{"compound": "scandium rhodium silicide ScRh2Si2", "space_group": "I4/mmm, no. 139", "method": "AM05", "density of electronic states g(E) within roughly 0.4 eV on either side of the Fermi level [states/eV per atom]": 0.444}
{"compound": "B5N4P", "space_group": "Imm2, no. 44", "system": "Si_N center (site 2 of 2), sublattice concentration 1/20", "method": "r²SCAN+D3(BJ)", "calculated widest band gap in the vicinity of the Fermi level [eV]": 0.789, "calculated electronic gap between occupied and empty levels [eV]": 0.000}
{"compound": "niobium aluminum carbide Nb3Al2C", "space_group": "P4132, no. 213", "system": "Mn_Nb center, sublattice concentration 1/12", "method": "PBEsol", "total spin magnetic moment of the cell [μ_B]": 2.059, "largest atomic spin magnetic moment [μ_B]": 2.204}
{"compound": "ordered GeS0.125Se0.875", "space_group": "Cm, no. 8", "system": "neutral Cu_i center, 32-atom host supercell", "method": "HSE06", "calculated widest band gap in the vicinity of the Fermi level [eV]": 0.955, "calculated electronic gap between occupied and empty levels [eV]": 0.000}
{"compound": "intermetallic SrCu", "space_group": "R-3m, no. 166", "system": "(11-20) surface, 4.3 Å thick", "method": "r²SCAN+SOC", "work function φ [eV]": 2.76}
{"compound": "Ag2O3", "space_group": "Fdd2", "system": "(110) surface, 12.1 Å film", "method": "LDA", "CBM depth below vacuum [eV]": 6.52}
{"compound": "Sc4SbTe3", "space_group": "I4/mmm, no. 139", "method": "HSE06", "density of electronic states g(E) within roughly 0.4 eV on either side of the Fermi level [states/eV per atom]": 0.490}
{"compound": "zinc-blende AlAs", "system": "Fe_Al center, sublattice concentration 1/27", "method": "PBEsol", "substitutional energy [eV]": 2.37}
{"compound": "intermetallic AuCu", "space_group": "I41/amd, no. 141", "system": "(100) surface, 11.3 Å thick", "method": "PBEsol", "remark": "doubtful", "density of electronic states g(E) within roughly 0.2 eV on either side of the Fermi level [states/eV per atom]": 0.361}
{"compound": "intermetallic TaNb3Ru5Co", "space_group": "Cm, no. 8", "method": "PET-OMat-S (machine-learned potential)", "polycrystalline transverse sound velocity [km s⁻¹]": 2.888, "Debye characteristic temperature from elastic data [K]": 387.9}
{"compound": "LaPTe", "space_group": "Pnma, no. 62", "system": "(010) surface, 8.0 Å thick", "method": "HSE06", "CBM depth below vacuum [eV]": 4.30}
{"compound": "calcium magnesium molybdenum oxide Ca3MgMo4O16", "space_group": "C2, no. 5", "method": "PBEsol", "E_mix (ref. MgMoO4 and CaMoO4, both P2/c) [meV per atom]": 23.87}